Calculated properties

tetragonal YC2 (space group I4/mmm) by RPBE (remark: not checked against measurements) -> Fermi surface area summed over both spins 28.4 Å⁻², mean Fermi velocity 9.93 ×10⁵ m/s, density of states at the Fermi level 0.267 states/(eV atom)
the reaction CH3C(C)(CH2)NH2* → CH3C(CH2)NH2* + C* on Mo/N-terminated β-Mo2N(001) by rev-vdW-DF2 -> C-C distance in the transition state (breaking bond) 2.09 Å, magnitude of the transition state's imaginary frequency (rigid slab) 335 cm-1, net Bader charge on the adsorbate in the transition state -1.30 e, zero-point correction to the forward barrier -0.05 eV
MeCHO adsorbed on diamond(100)-(2×1), with one H on each dimer atom, coverage 0.99 per nm², intact by r2SCAN+rVV10 -> shortest nonbonded distance from adsorbate C to surface H 2.64 Å, largest change in C-O bond length on adsorption 0.003 Å, largest change in C-H bond length on adsorption 0.002 Å, largest change in C-C bond length on adsorption -0.001 Å
beta-Si3N4 (space group P63/m), interstitial Si, charge +3, spin 1/2, about Cs symmetry, nucleus: N with 3 Si at 1.74 Å, 3.36 Å from the atom with the most spin by HSE -> net p spin on the atom (in its PAW sphere) 0.021 electrons
lone Ru adatom on the Ga-alloyed Cu(111) surface, with Ga in 25% of top-layer sites by transition-state theory on RPBE with r2SCAN+rVV10's prefactor (remark: not checked against measurements; the added element's arrangement is assumed; only a scale, as the barrier is under 3 kT) -> rate per path of hopping in the easiest direction (250 °C) 1.9e+11 s⁻¹, rate per path of hopping in the easiest direction (400 °C) 3.2e+11 s⁻¹
Si2Cl6 adsorbed on Ni/Si-terminated NiSi(010) (axes b < a < c) by detailed balance with unit sticking on optB88-vdW//rev-vdW-DF2 (remark: the same calculation in rev-vdW-DF2 missed its lab check on binding energies) -> log10 of the desorption rate constant in s⁻¹ (200 °C) 10.1, log10 of the desorption rate constant in s⁻¹ (300 °C) 11.2, log10 of the desorption rate constant in s⁻¹ (400 °C) 12.0
bare (0001) face of ruthenium, reaction [C2H5O]* + HfCl4 → Cl* + [C2H5O]HfCl3* at a full inhibitor layer of ethanol (bound by EtOH → C2H5O* + ½ H2; 5.7 per nm²), less one molecule per cell,, 1.57 nm² cell, gas at 10 Pa by transition-state theory on r2SCAN+rVV10 (remark: not checked against measurements; an unconfirmed saddle; the separated products may be too high; with estimated vibrations) -> log10 of the net rate per site in s⁻¹, ignoring competing reactions (150 °C) 4.2, log10 of the net rate per site in s⁻¹, ignoring competing reactions (250 °C) 4.1, log10 of the net rate per site in s⁻¹, ignoring competing reactions (350 °C) 4.0
amorphous InGaZnO_x (In/Ga/Zn molar ratio 1/1/4), Zn atom (bonded to 4 O and 1 H; to 4 O without the defect; 1.79 Å from the defect) at an O vacancy holding two H (charge +2; as one H on metal and a hydroxyl; the missing O was bonded to 4 Zn; nearest metals Zn at 2.0 Å, Zn at 2.3 Å, Zn at 2.3 Å, Zn at 2.3 Å and Zn at 3.5 Å) by HSE06 on r2SCAN geometries (remark: such values missed their lab check; a learned potential made the glass) -> quadrupole coupling C_Q of ⁶⁷Zn 14.1 MHz
interstitial H in amorphous InGaZnO4 (cooled at 270 K/ps), mean over sites by r2SCAN + transition-state theory (remark: a learned potential made the glass; not checked against measurements; in r2SCAN it would probably ionise first at some sites) -> log10 of the lowest-barrier hop's rate per second (charge -1, H moves among the metals, at 100 °C) 2.1, log10 of the lowest-barrier hop's rate per second (charge -1, H moves among the metals, at 250 °C) 5.2, log10 of the lowest-barrier hop's rate per second (charge -1, H moves among the metals, at 400 °C) 7.0
B-Gd co-doped wurtzite AlN with 16.7% B and 16.7% Gd on the cation sites, stress-free, one quasi-random Al32B8Gd8N48 cell by r²SCAN -> static permittivity perpendicular to c (at fixed strain) 11.01, static permittivity along c (at fixed strain) 13.62
molybdenum, substitutional Y dopant by r²SCAN (remark: the same calculation in PBEsol missed its lab check) -> isotropic principal value of the elastic dipole (positive if it expands the crystal) 13.0 eV
amorphous InGaZnO_x (In/Ga/Zn molar ratio 1/1/2), O atom (bonded to 1 In, 1 Ga and 1 Zn; to 1 In, 1 Ga and 2 Zn without the defect; 1.61 Å from the defect) at interstitial H (charge +1; as a hydroxyl; nearest metals Zn at 2.3 Å, Ga at 2.4 Å, Ga at 2.7 Å, Zn at 2.9 Å and Zn at 3.1 Å) by HSE06 on r2SCAN geometries (remark: such values missed their lab check; a learned potential made the glass; includes a lasting rearrangement of the glass) -> quadrupole coupling C_Q of ¹⁷O -4.23 MHz